Simulation summary

With optB88-vdW, we obtain for CH3F adsorbed on bare C54-TiSi2(001) (coverage 0.64 per nm², intact) (remark: the thin slab distorts; the surface is metastable, as it has a lower form) a minimum F-Ti distance between adsorbate F and surface Ti of 2.22 Å. Calculations on atomic F adsorbed on fluorinated rutile TiO2(110), with 5.2 terminal F and 5.2 bridging F per nm² (adsorbate density 0.87 nm^-2) with r2SCAN+rVV10 (remark: the surface is metastable, as it has a lower form; a bond of the surface opens) yield a minimum F-Ti distance between adsorbate F and surface Ti of 1.74 Å. With vdW-DF2, we obtain for atomic F adsorbed on TiN(111), with a full layer of NH in the places of the next N (coverage 1.08 per nm²) (remark: an idealized termination; a bond of the surface opens) a minimum F-Ti distance between adsorbate F and surface Ti of 1.82 Å.